Calculated properties

[r2SCAN] GaGe5NaNi34Zn23 (Cmmm, orthorhombic): decomposition energy ΔEd (compound minus competing phases) = 41 meV/atom, cohesive energy = 3.58 eV per atom, electronic density of states at the Fermi level N(EF) = 0.38 per eV per atom
[r2SCAN] Fe2Pt (I4/mmm, tetragonal): decomposition energy ΔEd (compound minus competing phases) = 51 meV/atom, electronic density of states at the Fermi level N(EF) = 0.86 per eV per atom
[r2SCAN] Ca6LaLiO24Ti8 (Pm, monoclinic): decomposition energy ΔEd (compound minus competing phases) = 11 meV/atom
[r²SCAN+rVV10] KSb8Ti6 (P6/mmm, hexagonal): decomposition energy ΔEd (compound minus competing phases) = 54 meV/atom, electronic density of states at the Fermi level N(EF) = 0.53 per eV per atom